Calculated properties

AlCl₃ adsorbed on the clean m-ZrO₂(1̄11) surface, not dissociated, surface concentration 0.75E14 cm-2
functional: ωB97M-V//r2SCAN+rVV10
remark: not checked against measurements; at best metastable, as a reacted form is lower in r2SCAN+rVV10
adsorption energy (against half a free Al2Cl6 molecule): -2.93 eV

atomic Cl on the stepped Ir(211) surface, 1.4 Cl atoms per nm², energetically preferred site
functional: BEEF-vdW on rescaled rev-vdW-DF2 geometries
remark: the same calculation in rev-vdW-DF2 missed its lab check on pure metals
adsorption energy (Cl taken from gaseous HCl minus ½ H2, negative if exothermic): -1.47 eV

clean InN(0001)-2×2 with In adatoms, reaction GaCH3(g) → GaCH3* (adsorption of a growth species), 1.30 nm² cell
functional: r2SCAN+rVV10
remark: not checked against measurements
adsorption energy (negative if bound): -2.61 eV

AlMe3 adsorbed on GaN(10-10), with one NH2 on each top Ga and one H on each top N, coverage 1.01 per nm², intact
functional: rev-vdW-DF2//r2SCAN+rVV10
remark: not checked against measurements
adsorption energy (against half a free Al2Me6 molecule): -0.88 eV

clean Si(001)-(2×1) capped with a single atomic layer of As, reaction GaCl(g) → GaCl* (adsorption of a growth species), A = 2.36 nm² per surface cell
functional: ωB97M-V//r2SCAN+rVV10
remark: not checked against measurements
adsorption energy (negative if bound): -0.30 eV

AlCl₃ adsorbed on OH-terminated 4H-SiC(0001), with one OH on each top Si atom, not dissociated, surface concentration 1.02E14 cm-2
functional: rev-vdW-DF2//r2SCAN+rVV10
remark: not checked against measurements; an idealized termination
adsorption energy (against half a free Al2Cl6 molecule): -0.88 eV

clean InP(001)-2×4 with mixed dimers, reaction GaCl(g) → GaCl* (adsorption of a growth species), 2.77 nm² cell
functional: RPBE//r2SCAN+rVV10
remark: not checked against measurements; a bond of the slab itself opens
adsorption energy (negative if bound): -0.39 eV

unpassivated, adsorbate-free Ge(001) surface, 2×1, reaction Sb2(g) → Sb2* (adsorption of a growth species), A = 2.56 nm² per surface cell
functional: HSE06-D3(BJ)//r2SCAN+rVV10
remark: not checked against measurements
adsorption energy (negative if bound): -3.86 eV

NH₃/SiO₂ (single molecule on a pristine free-standing hexagonal bilayer)
functional: RPBE-D3(0) on r2SCAN+rVV10 geometries
remark: r2SCAN+rVV10 missed its lab check on the few such cases measured
adsorption energy (in its physisorption well, negative if bound): -0.122 eV
energy relative to the free gas (in its well within the opening): -0.031 eV

atomic S on the Si-terminated C54-TiSi2(111) surface, axes a < b < c, 1.5 S atoms/nm², most stable site
functional: BEEF-vdW on rescaled rev-vdW-DF2 geometries
remark: the same calculation in rev-vdW-DF2 missed its lab check on pure metals; the clean surface is partly reconstructed
adsorption energy (S taken from gaseous H2S minus H2, negative if exothermic): -1.23 eV

one H2O molecule on free-standing monolayer 1H-MoS2 with one Mo vacancy
functional: HSE06-D3(BJ) on r2SCAN+rVV10 geometries
remark: r2SCAN+rVV10 missed its lab check on the few such cases measured
adsorption energy (in its physisorption well, negative if bound): -0.209 eV

H adsorbed on Al/Rh-terminated RhAl(110), 1.3 H atoms per nm², energetically preferred site
functional: r2SCAN+rVV10 on rescaled rev-vdW-DF2 geometries
remark: the same calculation in rev-vdW-DF2 missed its lab check on pure metals
adsorption energy (H taken from gaseous ½ H2, negative if exothermic): -0.57 eV

one Ne atom on free-standing graphene with a six-atom hole (one ring)
functional: RPBE-D3(0) on r2SCAN+rVV10 geometries
remark: r2SCAN+rVV10 missed its lab check on the few such cases measured
adsorption energy (in its physisorption well, negative if bound): -0.045 eV

AlMe3 adsorbed on Si(111) with one H on each top Si atom, not dissociated, surface concentration 0.87E14 cm-2
functional: ωB97M-V//r2SCAN+rVV10
remark: not checked against measurements
adsorption energy (against half a free Al2Me6 molecule): 0.04 eV

atomic H on the stepped Mo(321) surface, 1.8 H atoms per nm², energetically preferred site
functional: r2SCAN+rVV10 on rescaled rev-vdW-DF2 geometries
remark: the same calculation in rev-vdW-DF2 missed its lab check on pure metals
adsorption energy (H taken from gaseous ½ H2, negative if exothermic): -0.88 eV

one Ne atom on free-standing monolayer h-BN with a four-atom hole (one N and its three neighbours) whose 6 rim atoms are replaced by O
functional: HSE06-D3(BJ) on r2SCAN+rVV10 geometries
remark: r2SCAN+rVV10 missed its lab check on the few such cases measured
adsorption energy (in its physisorption well, negative if bound): -0.031 eV

AlMe2Cl adsorbed on fluorinated rutile TiO2(110), with 5.2 terminal F and 5.2 bridging F per nm², not dissociated, surface concentration 0.87E14 cm-2
functional: r2SCAN+rVV10
remark: not checked against measurements; the gap nearly closes, so it's sensitive to the cell and method; depends on the slab's thickness; the surface is metastable, as it has a lower form; at best metastable, as a reacted form is lower in r2SCAN+rVV10
adsorption energy (against half a free [AlMe2Cl]2 molecule): -0.44 eV

clean (2×2)-reconstructed GaAs(111)A surface, reaction As2(g) → As2* (adsorption of a growth species), A = 1.66 nm² per surface cell
functional: rev-vdW-DF2//r2SCAN+rVV10
remark: not checked against measurements; includes a rearrangement of the surface
adsorption energy (negative if bound): -0.91 eV

atomic B on the Ta(110) surface, 1.6 B atoms/nm², most stable site
functional: rev-vdW-DF2
remark: this method missed its lab check on pure metals
adsorption energy (B taken from gaseous BH3 minus 3/2 H2, negative if exothermic): -1.07 eV

H-covered AlN(0001)-(2×2) surface with N adatoms, reaction InCH3(g) → InCH3* (adsorption of a growth species), A = 1.00 nm² per surface cell
functional: r2SCAN+rVV10
remark: not checked against measurements; a bond of the slab itself opens
adsorption energy (negative if bound): -1.52 eV

AlMe3 adsorbed on bare rutile SnO2(110), not dissociated, surface concentration 0.78E14 cm-2
functional: rev-vdW-DF2//r2SCAN+rVV10
remark: not checked against measurements; the gap nearly closes, so it's sensitive to the cell and method; depends on the slab's thickness; at best metastable, as a reacted form is lower in r2SCAN+rVV10
adsorption energy (against half a free Al2Me6 molecule): -1.18 eV

single helium atom on an unsupported h-BN monolayer missing one boron atom
functional: HSE06-D3(BJ) on r2SCAN+rVV10 geometries
remark: r2SCAN+rVV10 missed its lab check on the few such cases measured
adsorption energy (in its physisorption well, negative if bound): -0.019 eV

atomic N on the Al/Ni-terminated NiAl(110) surface, 1.4 N atoms/nm², most stable site
functional: RPBE on rescaled rev-vdW-DF2 geometries
remark: the same calculation in rev-vdW-DF2 missed its lab check on pure metals
adsorption energy (N taken from gaseous NH3 minus 3/2 H2, negative if exothermic): 0.96 eV

AlCl₃ adsorbate on a fluorinated α-Al₂O₃(0001) slab, 15.3 bridging F atoms/nm², not dissociated, surface concentration 0.73E14 cm-2
functional: ωB97M-V//r2SCAN+rVV10
remark: not checked against measurements
adsorption energy (against half a free Al2Cl6 molecule): 0.24 eV

O adsorbed on Co/Si-terminated CoSi(100), 1.3 O atoms per nm², energetically preferred site
functional: BEEF-vdW on rescaled rev-vdW-DF2 geometries
remark: the same calculation in rev-vdW-DF2 missed its lab check on pure metals; the clean slab may be magnetic
adsorption energy (O taken from gaseous H2O minus H2, negative if exothermic): -0.33 eV

atomic Si on the Al/Ir-terminated IrAl(110) surface, 2.0 Si atoms/nm², most stable site
functional: rev-vdW-DF2
remark: this method missed its lab check on pure metals
adsorption energy (Si taken from solid Si, negative if exothermic): -0.43 eV

atomic chlorine adsorbed on the silicon-terminated (111) surface of NiSi₂, 2.0 Cl atoms per nm², energetically preferred site
functional: rev-vdW-DF2
remark: this method missed its lab check on pure metals
adsorption energy (Cl taken from gaseous HCl minus ½ H2, negative if exothermic): -1.29 eV

AlCl₃* on bixbyite Y₂O₃(111) fluorinated with 3.1 bridging F per nm², not dissociated, surface concentration 0.52E14 cm-2
functional: ωB97M-V//r2SCAN+rVV10
remark: not checked against measurements
adsorption energy (against half a free Al2Cl6 molecule): -2.97 eV

atomic boron adsorbed on the silicon-terminated (101̄2) surface of TaSi₂, 1.0 B atoms per nm², energetically preferred site
functional: rev-vdW-DF2
remark: this method missed its lab check on pure metals
adsorption energy (B taken from gaseous BH3 minus 3/2 H2, negative if exothermic): -0.99 eV

AlMe2Cl adsorbed on bare tetragonal W2N(001), of the β-Mo2N type, not dissociated, surface concentration 0.68E14 cm-2
functional: rev-vdW-DF2
remark: the same calculation in r2SCAN+rVV10 missed its lab check; the surface is metastable, as it has a lower form
adsorption energy (against half a free [AlMe2Cl]2 molecule): -2.13 eV

atomic B on the ferromagnetic Co(0001) surface, 2.1 B atoms per nm², energetically preferred site
functional: rev-vdW-DF2
remark: this method missed its lab check on pure metals
adsorption energy (B taken from gaseous BH3 minus 3/2 H2, negative if exothermic): -0.43 eV

one neon atom on defect-free free-standing hexagonal bilayer SiO₂
functional: rev-vdW-DF2 on r2SCAN+rVV10 geometries
remark: r2SCAN+rVV10 missed its lab check on the few such cases measured
adsorption energy (in its physisorption well, negative if bound): -0.042 eV
energy relative to the free gas (in its well within the opening): -0.070 eV